Relaxed structures from a DFT study of an O vacancy near the interface of HfO2/SiO2 on Si(001) (model 2)

They can include metastable forms and reference structures, such as a clean host or a free molecule. Learned potentials proposed many of the starting structures, and made any amorphous part.

A periodic cell (H4Hf33O129Si122, charge +1, net moment 1 μB), relaxed in r2SCAN:
288
Lattice="10.8885 0 0 0 10.8885 0 -0.2638 -0.329 39.0348" pbc="T T T"
O 2.752 8.014 0.249
O 7.979 7.97 0.18
O 2.686 2.557 0.349
Si 7.376 1.605 0.639
Si 1.666 6.845 0.638
Si 9.053 9.154 0.56
Si 1.6 1.401 0.738
Si 8.993 3.416 0.722
Si 6.873 6.863 0.678
Si 3.852 9.146 0.73
Si 3.766 3.688 0.814
Si 10.792 7.994 1.748
Si 5.484 2.494 1.856
Si 8.048 5.215 1.911
Si 10.79 2.504 1.956
Si 2.689 10.693 2.031
Si 8.112 10.733 2.039
Si 2.643 5.277 2.098
Si 5.386 8.005 2.072
Si 9.476 6.611 3.209
Si 4.108 1.173 3.308
Si 6.712 3.893 3.323
Si 1.237 9.313 3.265
Si 9.536 1.123 3.389
Si 1.22 3.907 3.354
Si 4.048 6.607 3.411
Si 6.714 9.407 3.394
Si 2.678 2.541 4.637
Si 8.125 7.977 4.63
Si 8.113 2.527 4.66
Si 5.384 5.224 4.734
Si 10.775 5.285 4.685
Si 2.621 7.984 4.664
Si -0.032 10.65 4.728
Si 5.363 10.726 4.761
Si 1.339 1.163 6.023
Si 9.439 3.9 6.042
Si 1.279 6.622 6.036
Si 6.762 6.618 6.024
Si 6.755 1.198 6.062
Si 4 3.884 6.068
Si 3.976 9.337 6.054
Si 9.459 9.312 6.058
Si -0.049 2.528 7.363
Si 5.392 2.545 7.421
Si 2.637 5.266 7.402
Si 8.091 5.261 7.406
Si 5.366 7.963 7.377
Si 10.822 7.963 7.416
Si 2.648 10.701 7.425
Si 8.095 10.697 7.402
Si 9.468 1.181 8.741
Si 1.283 3.894 8.749
Si 6.725 9.319 8.743
Si 4.03 1.169 8.754
Si 6.741 3.92 8.79
Si 4.003 6.623 8.771
Si 9.454 6.607 8.765
Si 1.279 9.335 8.78
Si 2.672 2.544 10.084
Si 8.148 2.569 10.124
Si 10.794 5.237 10.115
Si 5.361 5.271 10.142
Si 8.088 7.965 10.114
Si 5.374 10.68 10.097
Si 10.769 10.673 10.113
Si 2.65 7.991 10.152
Si 1.275 1.172 11.372
Si 6.773 1.156 11.393
Si 4.02 3.882 11.487
Si 1.238 6.606 11.462
Si 6.739 6.624 11.5
Si 9.408 9.318 11.513
Si 4.029 9.361 11.512
Si 9.482 3.925 11.565
Si 0.029 2.505 12.817
Si 5.448 2.478 12.763
Si 2.61 5.256 12.795
Si 8.045 10.723 12.844
Si 2.594 10.757 12.769
Si 8.052 5.277 12.928
Si 10.749 7.927 12.867
Si 5.433 8.023 12.873
Si 3.972 1.241 14.099
Si 9.5 1.164 14.123
Si 4.016 6.613 14.094
Si 1.265 9.347 14.104
Si 1.37 3.845 14.243
Si 6.726 3.796 14.242
Si 6.672 9.471 14.331
Si 9.344 6.676 14.363
Si 4.964 4.888 15.324
Si 3.39 3.113 15.427
Si 10.525 4.912 15.387
Si 2.82 8.156 15.364
Si 8.372 2.636 15.538
Si 4.878 10.529 15.549
Si 10.656 10.523 15.453
Si 8.286 8.45 15.704
O 9.418 3.833 15.917
O 3.878 9.281 15.923
O 9.532 9.459 16.042
H 0.418 0.27 16.633
O 2.104 7.435 16.641
H 5.264 5.233 16.745
O 0.397 5.335 16.748
O 8.038 1.864 16.944
O 5.058 0.385 17.006
O 3.799 2.71 17.001
O 7.571 8.3 17.201
Si 1.171 6.477 17.516
Si 4.645 1.677 17.907
O 0.022 7.401 18.189
Si 7.595 1.44 18.441
O 7.573 10.69 18.538
O 6.076 2.049 18.622
O 2.088 5.628 18.561
Si 7.567 9.08 18.623
O 3.574 1.484 19.147
O 3.885 7.414 19.092
O 4.141 9.947 19.417
O 6.314 8.524 19.529
O 8.853 8.552 19.49
O 8.636 2.017 19.555
Si 10.347 7.904 19.595
Si 3.051 6.17 19.715
Si 4.74 8.531 19.882
Si 3.629 0.331 20.239
O 4.147 5.133 20.259
O 0.556 8.792 20.319
O 9.992 6.586 20.543
O 10.471 3.771 20.597
O 6.757 5.805 20.739
Si 9.639 2.366 20.803
O 2.016 6.57 20.934
O 2.228 -0.124 20.977
O 10.72 1.119 20.996
Si 5.407 5.101 21.267
O 4.236 8.358 21.441
O 4.584 0.702 21.476
Hf 8.247 6.741 21.617
O 5.596 3.556 21.67
Hf 1.96 8.511 21.715
Hf 0.226 5.242 21.806
O 6.993 10.505 21.809
Si 1.007 0.538 21.929
O 8.78 2.409 22.196
O 9.089 8.686 22.304
Si 5.652 0.23 22.549
O 6.793 7.945 22.608
O 9.14 5.462 22.744
Si 7.655 9.342 22.732
O 0.68 10.017 22.72
O 5.061 5.738 22.791
O 1.63 1.601 22.933
O 0.559 7.345 22.983
O -0.039 3.774 23.12
O 2.039 5.012 23.135
O 6.017 1.498 23.514
O 2.892 8.19 23.537
Hf 5.384 3.586 23.6
Hf 4.896 7.74 23.6
O 5.298 9.968 23.667
Hf 9.082 3.318 23.915
Hf 10.402 8.835 24.021
Hf 1.594 3.197 24.133
O 7.959 9.94 24.213
O 3.674 2.838 24.325
O 7.178 3.993 24.288
Hf 1.957 6.548 24.465
O 8.964 7.694 24.966
O -0.153 2.41 25.218
O 3.803 6.549 25.192
Hf 6.64 0.42 25.268
O 8.243 1.861 25.28
O 6.127 7.523 25.258
O 0.652 5.222 25.38
O 0.028 10.24 25.436
O 0.665 7.824 25.629
O 5.215 4.401 25.87
O 9.083 4.486 25.93
Hf 9.972 6.332 26.118
O 5.822 1.974 26.235
O 2.022 3.319 26.163
Hf 9.788 0.835 26.303
Hf 3.92 2.779 26.408
Hf 7.16 3.622 26.409
Hf 7.532 8.582 26.352
O 5.665 10.054 26.451
O 8.187 10.514 26.608
Hf 5.161 6.33 26.75
Hf 0.202 3.707 27.026
Hf 1.182 9.419 27.138
O 3.092 8.812 27.243
O 3.332 1.005 27.279
O 8.973 7.577 27.468
O 6.83 5.256 27.552
O 9.725 2.319 27.702
O 6.307 7.8 27.791
O 0.078 0.06 27.899
O 10.687 5.552 27.885
Hf 4.476 10.18 28.134
O 7.255 2.835 28.333
O 3.87 3.553 28.315
O 3.825 6.242 28.286
O 0.748 8.013 28.479
O 1.093 2.76 28.561
O 6.472 10.172 29.073
Hf 2.898 1.948 29.165
Hf 9.92 7.136 29.25
O 2.345 10.046 29.23
Hf 2.741 7.792 29.28
O 4.604 0.888 29.457
Hf 10.522 1.384 29.459
Hf 7.171 4.53 29.526
Hf 6.606 1.303 29.575
O 4.487 8.654 29.642
O 8.615 0.809 29.691
O 8.893 5.45 29.784
Hf 6.44 8.172 29.802
Hf 4.147 4.833 29.997
O 5.954 6.087 30.021
O 8.575 8.462 30.044
O 5.637 3.269 30.276
O 1.538 1.278 30.502
O 2.833 6.155 30.656
O 2.887 3.353 30.792
O 10.508 10.505 30.813
O 10.511 2.84 31.089
O -0.201 6.468 31.052
O 1.714 8.26 31.064
Hf 1.647 10.233 31.205
Hf 8.526 10.307 31.239
O 7.841 3.797 31.38
O 6.951 1.112 31.529
Hf 9.673 4.677 31.588
O 6.78 9.111 31.669
Hf 1.422 2.735 32.041
Hf 1.444 6.549 32.148
O 3.396 10.325 32.102
O 4.901 4.809 32.172
Hf 6.109 2.865 32.314
O 0.854 4.612 32.488
O 4.558 1.694 32.808
O 5.16 7.562 32.78
O 1.169 0.756 32.918
Si 4.764 6.044 33.225
Si 6.169 8.803 33.153
O 8.855 10.33 33.201
Si 4.192 0.192 33.274
O 9.03 5.376 33.294
O 0.833 7.521 33.716
O 5.416 10.11 33.729
O 6.547 3.319 34.168
O 7.392 8.435 34.16
Si 1.7 0.942 34.443
O 1.635 2.641 34.383
O 5.694 5.792 34.505
O 3.188 0.367 34.574
Si 8.575 9.516 34.582
Si 9.278 5.131 34.865
O 10.24 3.813 34.988
O 9.974 8.876 35.123
Si 6.427 4.521 35.222
Si 0.108 7.622 35.156
Si 0.846 3.581 35.542
O 10.062 6.359 35.528
O 0.771 0.416 35.634
O 7.914 4.931 35.695
O 1.666 4.935 35.752
O 7.969 10.369 35.824
O 1.336 7.546 36.234
O 5.486 4.241 36.492
Si 1.958 6.151 36.821
O 0.775 2.673 36.869
O 3.581 6.171 36.944
Si 0.26 1.134 37.015
O 9.55 1.084 37.099
Si 8.391 -0.038 37.312
Si 4.713 5.169 37.572
O 7.15 0.65 38.112
O 1.179 5.795 38.201
O 9.04 9.624 38.174
O 0.892 0.442 38.316
H 9.101 3.477 38.37
O 5.81 6.033 38.373
O 3.953 4.103 38.484
H 4.206 9.402 38.545

A periodic cell (H4Hf33O129Si122, charge +1, net moment 1 μB), relaxed in r2SCAN:
288
Lattice="10.8885 0 0 0 10.8885 0 -0.2638 -0.329 39.0348" pbc="T T T"
O 7.935 7.979 0.202
O 2.714 8.049 0.262
O 2.649 2.577 0.351
Si 9.013 9.166 0.537
Si 7.343 1.611 0.601
Si 1.629 6.87 0.593
Si 1.554 1.423 0.707
Si 8.955 3.435 0.685
Si 6.813 6.878 0.662
Si 3.822 9.175 0.709
Si 3.741 3.706 0.775
Si 10.76 8.012 1.738
Si 5.455 2.506 1.843
Si 10.751 2.535 1.94
Si 8.009 5.228 1.891
Si 2.653 10.72 2.014
Si 8.083 10.756 2.029
Si 2.614 5.303 2.068
Si 5.348 8.035 2.073
Si 9.441 6.627 3.186
Si 1.204 9.337 3.246
Si 4.074 1.193 3.29
Si 1.194 3.934 3.325
Si 6.679 3.909 3.306
Si 9.504 1.15 3.372
Si 4.009 6.629 3.394
Si 6.687 9.432 3.38
Si 2.649 2.566 4.627
Si 8.098 7.996 4.623
Si 8.083 2.552 4.657
Si 5.354 5.247 4.721
Si 10.748 5.309 4.671
Si 2.588 8.01 4.659
Si 10.827 10.676 4.717
Si 5.336 10.753 4.755
Si 1.311 1.189 6.011
Si 9.416 3.926 6.029
Si 1.248 6.647 6.025
Si 6.733 6.641 6.012
Si 9.434 9.337 6.044
Si 3.95 9.361 6.042
Si 6.727 1.222 6.055
Si 3.973 3.909 6.055
Si 5.366 2.573 7.421
Si 10.816 2.554 7.362
Si 2.613 5.293 7.399
Si 8.069 5.288 7.402
Si 5.342 7.99 7.376
Si 10.795 7.99 7.416
Si 2.624 10.728 7.421
Si 8.072 10.722 7.4
Si 4.007 1.195 8.748
Si 9.446 1.208 8.736
Si 1.261 3.922 8.745
Si 6.704 9.345 8.74
Si 6.721 3.946 8.784
Si 3.982 6.649 8.767
Si 9.428 6.635 8.763
Si 1.259 9.36 8.773
Si 2.653 2.574 10.088
Si 8.128 2.596 10.129
Si 5.347 5.301 10.145
Si 10.775 5.266 10.119
Si 8.066 7.994 10.124
Si 5.355 10.71 10.1
Si 10.752 10.701 10.115
Si 2.63 8.017 10.155
Si 1.259 1.2 11.37
Si 6.753 1.186 11.395
Si 4.006 3.913 11.486
Si 1.22 6.636 11.466
Si 6.72 6.652 11.511
Si 4.012 9.387 11.511
Si 9.391 9.351 11.515
Si 9.462 3.954 11.565
Si 2.582 -0.099 12.777
Si 0.013 2.532 12.822
Si 5.435 2.514 12.776
Si 2.597 5.287 12.801
Si 8.044 5.309 12.945
Si 10.735 7.959 12.877
Si 5.411 8.052 12.889
Si 8.028 10.757 12.854
Si 9.486 1.199 14.128
Si 3.962 1.269 14.104
Si 3.994 6.64 14.111
Si 1.255 9.38 14.105
Si 1.369 3.86 14.238
Si 6.719 3.83 14.255
Si 6.659 9.499 14.334
Si 9.341 6.707 14.377
Si 4.956 4.919 15.343
Si 10.541 4.942 15.403
Si 2.795 8.186 15.393
Si 3.387 3.135 15.454
Si 10.649 10.559 15.46
Si 8.37 2.672 15.564
Si 4.868 10.563 15.571
Si 8.274 8.482 15.724
O 9.419 3.873 15.912
O 3.866 9.313 15.912
O 9.528 9.488 16.022
H 0.411 0.31 16.634
O 0.469 5.34 16.727
O 2.06 7.495 16.658
H 5.262 5.272 16.757
O 5.04 0.43 17.006
O 8.04 1.899 16.952
O 3.79 2.733 17.014
O 7.549 8.342 17.193
Si 1.184 6.488 17.559
Si 4.642 1.709 17.944
O -0.003 7.341 18.23
Si 7.603 1.475 18.467
O 7.543 10.728 18.511
O 6.082 2.096 18.614
O 2.155 5.657 18.554
Si 7.577 9.117 18.637
O 3.873 7.496 19.101
O 3.583 1.521 19.177
O 8.916 8.656 19.416
O 4.218 10.015 19.437
O 6.336 8.529 19.525
O 8.654 2.047 19.555
Si 10.342 7.914 19.634
Si 3.083 6.227 19.739
Si 4.764 8.577 19.912
Si 3.641 0.361 20.279
O 4.211 5.219 20.258
O 0.592 8.786 20.303
O 10.466 3.84 20.573
O 9.948 6.618 20.592
Si 9.655 2.431 20.821
O 6.815 5.814 20.802
O 2.027 6.588 20.94
O 2.226 -0.104 20.964
O 10.739 1.183 21.005
Si 5.437 5.146 21.313
O 4.573 0.73 21.53
O 4.267 8.401 21.461
O 5.569 3.592 21.692
O 6.982 10.493 21.714
Hf 0.266 5.265 21.848
Hf 8.275 6.715 21.767
Hf 1.952 8.537 21.762
Si 1.016 0.571 21.938
O 8.775 2.483 22.19
O 9.126 8.661 22.224
Si 5.709 0.255 22.536
O 6.845 7.997 22.672
Si 7.734 9.397 22.663
O 0.669 10.044 22.704
O 5.098 5.798 22.817
O 1.681 1.601 22.94
O 9.236 5.457 22.869
O 0.579 7.394 22.999
O 0.029 3.715 23.057
O 2.055 5.056 23.147
O 6.123 1.524 23.468
Hf 5.427 3.539 23.634
O 2.934 8.234 23.561
Hf 4.938 7.748 23.652
O 5.424 10.022 23.708
Hf 9.146 3.361 23.934
O 8.204 10.121 24.034
Hf 1.651 3.218 24.133
Hf 10.369 8.907 24.068
O 3.704 2.791 24.313
O 7.222 4.015 24.279
Hf 1.968 6.596 24.497
O 8.953 7.766 25.007
Hf 6.725 0.39 25.23
O -0.099 2.442 25.216
O 3.836 6.555 25.182
O 8.29 1.883 25.271
O 6.166 7.519 25.307
O 0.653 5.255 25.358
O 0.115 10.295 25.434
O 0.665 7.863 25.644
O 5.232 4.344 25.866
O 9.118 4.502 25.931
O 2.079 3.377 26.149
Hf 9.977 6.366 26.137
O 5.859 1.93 26.164
Hf 9.83 0.86 26.285
Hf 3.93 2.674 26.424
Hf 7.193 3.599 26.4
Hf 7.485 8.561 26.507
O 5.751 10.019 26.451
O 8.246 10.482 26.531
Hf 5.183 6.261 26.754
Hf 0.251 3.738 27.029
O 3.303 0.873 27.171
Hf 1.245 9.484 27.17
O 3.113 8.722 27.285
O 6.876 5.242 27.524
O 8.964 7.555 27.515
O 9.742 2.353 27.68
O 0.058 0.072 27.898
O -0.137 5.586 27.877
O 6.227 7.763 27.877
Hf 4.541 10.063 28.138
O 3.827 6.108 28.224
O 7.272 2.807 28.304
O 3.864 3.362 28.324
O 1.125 2.705 28.517
O 0.764 8.086 28.513
Hf 2.825 1.702 29.133
O 6.477 10.068 29.11
Hf 2.739 7.608 29.215
O 2.362 10.236 29.172
O 4.647 0.832 29.348
Hf 9.938 7.151 29.309
Hf 10.477 1.392 29.438
Hf 6.613 1.272 29.549
Hf 7.187 4.5 29.52
O 8.609 0.73 29.609
O 4.414 8.572 29.664
O 8.905 5.453 29.752
Hf 6.355 8.065 29.947
Hf 4.108 4.644 29.987
O 5.907 5.985 29.983
O 8.506 8.37 30.115
O 5.682 3.173 30.236
O 1.409 1.232 30.504
O 2.666 5.932 30.455
O 2.904 3.142 30.793
O 10.477 10.395 30.791
O 10.473 2.865 31.036
O -0.114 6.461 31.018
O 1.901 8.2 31.058
Hf 1.614 10.174 31.16
Hf 8.485 10.28 31.211
O 7.852 3.839 31.383
O 7.01 1.116 31.483
Hf 9.709 4.734 31.561
O 6.725 9.199 31.682
Hf 1.367 2.697 32.006
O 3.352 10.444 32.04
O 4.844 4.69 32.092
Hf 1.615 6.499 32.199
Hf 6.121 2.888 32.3
O 0.857 4.589 32.482
O 5.325 7.391 32.531
O 1.088 0.721 32.904
O 4.728 1.6 32.933
Si 4.437 6.022 33.057
Si 6.12 8.691 33.113
O 9.05 5.475 33.245
O 8.816 10.334 33.187
Si 4.174 0.139 33.292
O 0.784 7.521 33.663
O 5.235 9.883 33.765
O 6.565 3.417 34.137
O 7.366 8.398 34.133
Si 1.625 0.921 34.415
O 1.509 2.621 34.377
O 5.331 5.765 34.427
Si 8.527 9.498 34.536
O 3.117 0.362 34.555
Si 9.188 5.225 34.819
O 10.098 3.86 35.018
Si 6.295 4.661 35.105
Si 0.071 7.639 35.096
O 9.933 8.893 35.109
Si 0.722 3.589 35.505
O 10.038 6.386 35.532
O 0.715 0.399 35.636
O 7.764 5.188 35.569
O 1.585 4.916 35.745
O 7.906 10.341 35.801
O 1.301 7.562 36.193
O 5.493 4.304 36.474
Si 1.89 6.156 36.762
O 0.668 2.686 36.853
Si 0.192 1.14 36.982
O 3.504 6.173 36.955
O 9.482 1.076 37.104
Si 8.331 -0.054 37.266
Si 4.669 5.188 37.524
O 7.095 0.628 38.103
O 1.121 5.833 38.177
O 8.986 9.624 38.162
O 0.828 0.467 38.307
H 9.075 3.509 38.343
O 5.719 6.075 38.389
O 3.951 4.092 38.456
H 4.183 9.427 38.529

A periodic cell (H4Hf33O129Si122, charge +2), relaxed in r2SCAN:
288
Lattice="10.8885 0 0 0 10.8885 0 -0.2638 -0.329 39.0348" pbc="T T T"
O 7.914 8.003 0.143
O 2.701 7.957 0.178
O 2.625 2.651 0.351
Si 7.288 1.608 0.644
Si 1.608 6.804 0.613
Si 6.793 6.902 0.624
Si 8.996 9.172 0.557
Si 1.514 1.504 0.683
Si 8.901 3.427 0.719
Si 3.761 9.133 0.673
Si 3.705 3.736 0.911
Si 10.734 7.986 1.716
Si 5.416 2.495 1.878
Si 7.952 5.238 1.876
Si 2.585 10.715 1.93
Si 10.707 2.537 1.957
Si 5.304 8.024 2.038
Si 8.046 10.743 2.037
Si 2.552 5.301 2.161
Si 9.398 6.618 3.183
Si 1.174 9.331 3.223
Si 4.009 1.159 3.275
Si 6.648 3.911 3.32
Si 9.471 1.136 3.383
Si 1.128 3.918 3.381
Si 3.989 6.639 3.418
Si 6.639 9.412 3.376
Si 2.606 2.54 4.629
Si 8.057 7.986 4.614
Si 8.053 2.547 4.655
Si 5.32 5.24 4.73
Si 10.688 5.305 4.69
Si 2.559 8.019 4.652
Si 5.284 10.733 4.739
Si 10.797 10.656 4.708
Si 1.277 1.163 6.019
Si 6.687 1.207 6.04
Si 1.218 6.643 6.019
Si 6.706 6.627 6.02
Si 9.4 9.32 6.04
Si 3.938 3.889 6.055
Si 9.374 3.91 6.05
Si 3.916 9.35 6.055
Si 10.784 2.535 7.359
Si 5.336 2.555 7.411
Si 2.578 5.279 7.386
Si 8.032 5.272 7.411
Si 5.312 7.974 7.372
Si 10.768 7.978 7.407
Si 2.593 10.713 7.427
Si 8.037 10.709 7.384
Si 3.982 1.179 8.749
Si 9.415 1.187 8.733
Si 1.236 3.902 8.742
Si 6.679 9.327 8.735
Si 6.687 3.924 8.79
Si 3.952 6.627 8.763
Si 9.409 6.615 8.758
Si 1.229 9.342 8.779
Si 2.629 2.555 10.08
Si 8.103 2.575 10.123
Si 10.751 5.245 10.109
Si 5.313 5.277 10.139
Si 2.606 7.997 10.149
Si 8.049 7.975 10.107
Si 5.332 10.691 10.09
Si 10.723 10.685 10.111
Si 1.237 1.181 11.373
Si 6.734 1.159 11.393
Si 3.98 3.885 11.489
Si 1.201 6.607 11.46
Si 6.707 6.627 11.491
Si 9.371 9.323 11.512
Si 3.993 9.368 11.506
Si 9.445 3.931 11.562
Si -0.001 2.519 12.822
Si 5.415 2.485 12.766
Si 2.574 5.26 12.797
Si 8.013 10.728 12.844
Si 2.562 10.764 12.77
Si 8.02 5.28 12.928
Si 10.718 7.933 12.864
Si 5.41 8.03 12.86
Si 3.946 1.242 14.106
Si 9.476 1.166 14.118
Si 4 6.615 14.075
Si 1.24 9.345 14.106
Si 6.702 3.796 14.248
Si 1.348 3.85 14.262
Si 6.651 9.465 14.332
Si 9.322 6.674 14.362
Si 4.942 4.896 15.324
Si 2.814 8.154 15.347
Si 3.379 3.113 15.441
Si 10.502 4.917 15.405
Si 10.635 10.528 15.45
Si 8.356 2.633 15.542
Si 4.864 10.526 15.547
Si 8.275 8.446 15.703
O 9.394 3.834 15.928
O 3.856 9.284 15.927
O 9.512 9.466 16.045
H 0.395 0.28 16.63
O 2.135 7.391 16.623
H 5.239 5.255 16.743
O 0.346 5.35 16.785
O 5.069 0.374 17.01
O 8.049 1.851 16.955
O 3.815 2.707 17.015
O 7.589 8.285 17.221
Si 1.18 6.476 17.51
Si 4.663 1.667 17.908
O 0.077 7.459 18.185
Si 7.615 1.424 18.448
O 6.094 2.024 18.641
O 2.085 5.626 18.574
Si 7.594 9.063 18.636
O 7.611 10.672 18.569
O 3.911 7.395 19.115
O 3.601 1.469 19.162
O 4.178 9.926 19.438
O 8.867 8.507 19.53
O 8.66 2.003 19.57
Si 10.391 7.908 19.597
O 6.349 8.505 19.558
Si 3.066 6.15 19.717
Si 4.775 8.51 19.897
Si 3.673 0.317 20.25
O 4.153 5.107 20.275
O 0.58 8.79 20.36
O 10.054 6.566 20.52
O 10.525 3.733 20.623
O 6.768 5.806 20.717
Si 9.68 2.331 20.802
O 2.278 -0.146 21.002
O -0.133 1.08 20.994
O 2.045 6.557 20.952
Si 5.432 5.089 21.256
O 4.632 0.688 21.489
Hf 8.276 6.752 21.546
O 4.279 8.337 21.463
O 5.652 3.546 21.665
Hf 2.008 8.497 21.724
Hf 0.255 5.236 21.79
O 7.047 10.494 21.837
Si 1.046 0.518 21.932
O 8.845 2.377 22.216
O 9.135 8.673 22.331
Si 5.699 0.217 22.561
O 6.837 7.928 22.614
O 9.155 5.47 22.686
O 0.73 10.007 22.748
O 5.104 5.719 22.797
Si 7.697 9.323 22.754
O 1.656 1.605 22.924
O 0.605 7.325 23.01
O -0.003 3.823 23.173
O 2.103 4.993 23.157
O 6.066 1.486 23.532
Hf 5.448 3.583 23.589
Hf 4.946 7.724 23.603
O 2.943 8.164 23.555
O 5.345 9.956 23.685
Hf 9.125 3.3 23.915
Hf 10.45 8.81 24.018
Hf 1.643 3.184 24.132
O 7.992 9.907 24.245
O 3.742 2.835 24.333
O 7.232 3.983 24.311
Hf 2.013 6.522 24.475
O 9.022 7.683 25.022
O -0.097 2.394 25.225
O 3.854 6.532 25.231
Hf 6.687 0.402 25.279
O 8.297 1.843 25.295
O 6.183 7.501 25.284
O 0.72 5.212 25.432
O 0.077 10.212 25.445
O 0.72 7.803 25.658
O 5.289 4.399 25.894
O 9.142 4.477 25.958
O 2.087 3.288 26.171
Hf 10.033 6.319 26.154
Hf 9.846 0.815 26.296
O 5.887 1.962 26.266
Hf 3.996 2.788 26.397
Hf 7.227 3.607 26.427
Hf 7.589 8.568 26.373
O 5.712 10.038 26.469
O 8.244 10.497 26.628
Hf 5.225 6.318 26.763
Hf 0.273 3.693 27.03
Hf 1.222 9.367 27.129
O 3.423 1.019 27.314
O 3.143 8.777 27.271
O 9.011 7.531 27.531
O 6.886 5.213 27.62
O 9.804 2.299 27.702
O 6.358 7.78 27.822
O 0.157 0.039 27.894
O -0.142 5.533 27.929
Hf 4.529 10.17 28.152
O 3.977 3.579 28.334
O 3.892 6.224 28.34
O 7.339 2.802 28.359
O 0.782 7.984 28.501
O 1.179 2.773 28.579
O 6.531 10.155 29.069
Hf 3.009 1.979 29.163
O 2.426 10.014 29.247
Hf 9.976 7.085 29.283
Hf 2.81 7.788 29.293
Hf 10.605 1.368 29.424
O 4.665 0.86 29.505
Hf 6.671 1.281 29.59
Hf 7.262 4.463 29.568
O 8.694 0.791 29.67
O 4.55 8.638 29.683
Hf 6.517 8.185 29.82
O 9.04 5.3 29.857
Hf 4.265 4.862 29.997
O 6.064 6.054 30.05
O 8.627 8.419 30.084
O 5.744 3.226 30.344
O 1.636 1.283 30.48
O 3.042 3.37 30.841
O 2.97 6.169 30.767
O 10.587 10.519 30.802
O 1.671 8.245 31.006
O 10.586 2.878 31.051
O 10.563 6.516 31.246
Hf 1.705 10.231 31.183
Hf 8.608 10.342 31.254
O 7.085 1.056 31.53
O 7.983 3.673 31.471
Hf 9.708 4.605 31.676
O 6.83 9.22 31.675
Hf 1.506 2.745 31.984
Hf 1.433 6.593 32.125
O 3.399 10.206 32.185
Hf 6.239 2.738 32.442
O 0.94 4.639 32.408
O 5.569 4.739 32.373
O 4.693 1.54 32.841
O 5.798 7.289 32.84
O 1.227 0.779 32.865
Si 6.361 8.788 33.174
O 8.959 10.486 33.215
Si 4.212 0.078 33.341
Si 6.327 5.826 33.283
O 8.103 5.587 33.36
O 0.923 7.524 33.746
O 5.378 9.908 33.804
O 7.632 8.502 34.133
O 1.542 2.72 34.253
O 10.105 4.124 34.336
Si 1.682 1 34.407
O 6.614 3.101 34.371
O 3.168 0.415 34.59
Si 8.707 9.657 34.59
Si 8.972 5.271 34.788
O 5.938 5.634 34.819
Si 0.091 7.677 35.128
O 10.12 9.041 35.114
Si 0.605 3.738 35.214
O 9.821 6.525 35.259
Si 6.484 4.245 35.505
O 0.693 0.573 35.576
O 1.432 5.045 35.58
O 7.956 10.398 35.812
O 8.023 4.657 35.921
O 1.197 7.507 36.299
O 0.289 2.91 36.544
O 5.46 4.041 36.706
O 3.492 6.02 36.809
Si 1.866 6.092 36.792
Si 0.078 1.325 36.902
O 9.395 1.148 37.062
Si 8.301 -0.018 37.328
Si 4.65 5.16 37.601
O 7.039 0.641 38.108
O 0.816 0.741 38.185
O 1.141 5.698 38.182
O 8.993 9.665 38.173
O 5.748 6.128 38.27
H 9.021 3.476 38.367
H 4.122 9.367 38.481
O 3.879 4.255 38.641
